Y2Al2C3 (R-3m) (temperature: 600, bands: hse06, doping: 20) was studied in Boltzmann transport at a constant relaxation time (r2SCAN's bands fitted to HSE06's, with spin-orbit coupling), where its Seebeck coefficient with 10²⁰ electrons per cm³ at 600 K from the bands alone equals -169 μV/K, its conductivity mass with 10²⁰ electrons per cm³ at 600 K equals 0.28 mₑ, its complexity factor with 10²⁰ electrons per cm³ at 600 K equals 4.7, its peak power factor with electrons at 600 K for 10 fs equals 29.8 μW/(cm K²), its peak power factor with electrons at 600 K for 10 fs along the best axis equals 39.5 μW/(cm K²) and its ratio of the best axis's peak power factor with electrons at 600 K to the worst axis's at that doping equals 3.8.